Crystal  Symmetry  Case  experiment  Method  Remark  Result
TiZr2Si2  P4/mbm  (301) surface  -  DFT-r2SCAN  -  work function 3.90 eV
InCsS2  C2/c  -  -  DFT-HSE06  -  magnetic moment 0.00 μB/atom
Sc2Ge2Te5  P-3m1  -  -  DFT-r2SCAN  -  shear modulus 18 GPa; Young's modulus 44 GPa
Cr7Rb3O12  C2/m  -  -  DFT-r2SCAN  -  shear modulus 71 GPa; Young's modulus 178 GPa
MoW2S6  Cmcm  -  -  DFT-r2SCAN  -  electronic permittivity by r2SCAN 10.91
BiInSe2  P21/m  -  -  DFT-HSE06  -  calculated least direct gap 0.39 eV
Co15CrTe8O24F16  P1  -  -  r2SCAN+U  -  density 5.43 g/cm³
Co21La5B3  Cm  -  -  DFT-r2SCAN  -  density 8.21 g/cm³; energy above competing phases 126 meV/atom; cohesive energy 4.75 eV/atom; states at Fermi level 0.68 per eV per atom
Tc3ReTl2O16  I-4  -  -  DFT-HSE06  -  calculated band gap with spin-orbit coupling 1.00 eV
4H-indium nitride  -  -  InN (wurtzite, P63mc): density 6.88 g/cm³ (300 K), cohesive energy 175 kcal/mol  r2SCAN+rVV10  -  density 6.91 g/cm³; energy above competing phases 7 meV/atom; cohesive energy 3.87 eV/atom
PtSi2  Pnnm  -  -  DFT-r2SCAN  -  shear modulus 80 GPa; Young's modulus 205 GPa
rutile-type ZrO2  P42/mnm  -  -  DD-r2SCANH with spin-orbit coupling  -  excess of the least direct gap over the band gap by DD-r2SCANH 0.00 eV
Zn2Hg2Se3S  Pc  (010) surface  -  r2SCAN+rVV10  -  ionization potential 5.76 eV
InPt2Th2  P4/mbm  -  -  DFT-r2SCAN  -  formation energy -1.20 eV/atom
Pt15OsCo16  P4/mmm  -  -  DFT-r2SCAN  the magnetic order is undecided  largest atomic moment 2.21 μB; magnetisation 1.09 T; size of the spin polarisation at Fermi level 60 %; lead of parallel spins over the best other order 1 meV per magnetic atom
thulium hafnate  P1  -  -  DFT-HSE06  without LO-TO splitting  highest zone-center phonon 773 cm-1
Cr9Si2O15(CH3)2(BO3)  P-1  -  -  r2SCAN+U+rVV10  -  density 3.23 g/cm³; energy above competing phases 55 meV/atom
PtNi7  R-3m  -  -  DFT-r2SCAN  -  density 11.01 g/cm³; energy above competing phases 96 meV/atom; cohesive energy 4.73 eV/atom; states at Fermi level 1.15 per eV per atom
Sc2GeAs  R-3m  (10-17) surface  -  DFT-r2SCAN  -  work function 3.90 eV
Ta3Nb3Sb2  P4mm  -  -  DFT-r2SCAN  -  volume 20.4 Å³/atom
Si4B4O7N4H2  P-1  -  -  DD-r2SCANH  -  excess of the least direct gap over the band gap by DD-r2SCANH 0.49 eV
Cs2InRhTe2Se2  P2/m  -  -  DFT-HSE06  -  calculated least direct gap 1.17 eV; calculated band gap with spin-orbit coupling 0.90 eV
lutetium hafnate  Cm  (22-1) surface  -  DFT-r2SCAN  -  surface energy 1.09 J/m2
PbCaS2  I41/amd  neutral vacant sulfur site (Va_S)  -  r2SCAN+rVV10  -  change of the net moment by a vacancy 0.00 μB